DFT results

compound; space group; lab value; method; remark; density [g/cm³]
SrBiSe2F; P4/nmm; -; r2SCAN+rVV10; -; 6.32
NaZnMoO4(OH); Pnma, #62; density = 3.965 g/cm³ (single crystal, calculated from lattice parameters, X-ray); DFT (r2SCAN); -; 3.99
cubic double perovskite Ba2MgReO6; -; -; DFT (r2SCAN); -; 7.31
Ca2RhPt3As4; P-4m2, #115; -; DFT (r2SCAN); -; 9.37
cementite (Fe3C); Pnma; density = 7.694 g/cm³ (cementite); DFT (r2SCAN); elastically unstable; 7.75
PuBr2F; P6_3/mmc, #194; -; r2SCAN+rVV10; -; 6.90
La2MgSnO6; R-3, #148; -; DFT (r2SCAN); -; 6.66
SrIrF6; R-3, #148; -; DFT (r2SCAN); -; 5.12